Computed values

When Ca3Cr2O7 in Cmc2_1, #36 is calculated with r2SCAN+U, the K0 is 165 GPa.